Computed values

r2SCAN+rVV10 run on Ca4HfP2Se3 [R-3m] finished: net magnetic moment μ = 0.00 μB/atom
r2SCAN+rVV10 run on monoclinic CaO2 [C2/c, #15] finished: E_form = -2.23 eV per atom [expt.: CaO2 (tetragonal, I4/mmm): formation enthalpy -659 kJ/mol]